Calculated properties

With r2SCAN+rVV10, we obtain for a substrate-free ZrO2 film 6 cation layers thick, cut parallel to the (001) plane of the antipolar Pbca crystal (indexing cell 10.1 Å × 5.3 Å × 5.1 Å, H2O uptake of 2 per 53 Å² per side) (remark: not checked against measurements) an effective coordination number in cation layer 1 (counted from the surface, mean of both faces) of 5.6, an effective coordination number in cation layer 2 (counted from the surface, mean of both faces) of 6.8 and an effective coordination number in cation layer 3 (counted from the surface, mean of both faces) of 6.8.
Calculations on a freestanding (111)-oriented HfO2 thin film 5 cation layers thick, cut from the ferroelectric orthorhombic Pca2_1 phase (P along c, 1 Cl⁻ added to the P+ surface and 1 H⁺ to the P− surface per 45 Å²) with r2SCAN+rVV10 (remark: not checked against measurements) yield an effective coordination number in cation layer 1 (counted from the polarization's positive face) of 6.0, an effective coordination number in cation layer 2 (counted from the polarization's positive face) of 6.8, an effective coordination number in cation layer 3 (counted from the polarization's positive face) of 6.8, an effective coordination number in cation layer 4 (counted from the polarization's positive face) of 6.8 and an effective coordination number in cation layer 5 (counted from the polarization's positive face) of 5.9.